Calculated properties

compound  system  functional  remark  result
4H-carborundum  Zn_Si defect, 4H phase, 1×10²⁰ cm⁻³ defects on Si h sites, charge state -1, 1 unpaired spin each, without free-carrier scattering, orientationally averaged  PBEsol (partly with r2SCAN force constants) + T-matrix and Boltzmann transport  the same calculation in r2SCAN missed its lab check on dopants that give free carriers; the defect's scattering is probably a little low; leaves out scattering by the defect's spin or reorientation; rough, as its electronic state depends on the k-points; sensitive to a small gap between the defect's levels  lattice thermal conductivity at 300 K (with only the defect's force-constant change) 222 W/(m K)
monoclinic gallia  Si_i defect, direction-averaged, q = +4, n_def = 1e20 cm⁻³, carrier-phonon scattering not included  r2SCAN + T-matrix and Boltzmann transport  this method missed its lab check on dopants that give free carriers; the defect's scattering is probably a little low; rough, as a distortion around the defect is nearly unstable  lattice thermal conductivity at 300 K (with only the defect's force-constant change, as if it had no mass) 9.38 W/(m K)
zinc-blende boron nitride  Mg_i defect, electrically neutral, 1x10^20 defects/cc  r2SCAN + T-matrix and Boltzmann transport  this method missed its lab check  lattice thermal conductivity at 300 K (with only the defect's force-constant change, as if it had no mass) 260 W/(m K)
diamond (carbon)  Na_i defect, charge state -1, free-carrier scattering neglected, defect concentration 1 × 10²⁰ cm⁻³  HSE06 (partly with r2SCAN force constants) + T-matrix and Boltzmann transport  the same calculation in r2SCAN missed its lab check on dopants that give free carriers; from a small supercell, whose images affect the defect strongly  lattice thermal conductivity at 300 K (with only the defect's force-constant change, as if it had no mass) 661 W/(m K)
wurtzite gallium mononitride  Fe_i defect, q = +1, S = 3/2, n_def = 1×10²⁰ cm⁻³, without phonon–carrier scattering, orientational average  r2SCAN + T-matrix and Boltzmann transport  this method missed its lab check on dopants that give free carriers; the defect's scattering is probably a little low; leaves out scattering by the defect's spin or reorientation  lattice thermal conductivity at 300 K (free paths limited by boundaries to 20 nm) 14.6 W/(m K); lattice thermal conductivity at 300 K (free paths limited by boundaries to 100 nm) 29.7 W/(m K); lattice thermal conductivity at 300 K (free paths limited by boundaries to 1000 nm) 55.8 W/(m K)